{"compound": "AuK₄HI₂", "space_group": "P2/m, no. 10", "method": "r2SCAN+rVV10", "mean Bader atomic volume of potassium [Å3]": 23.5, "mean Bader atomic volume of gold [Å3]": 50.5, "mean Bader atomic volume of hydrogen [Å3]": 30.0, "mean Bader atomic volume of iodine [Å3]": 59.1}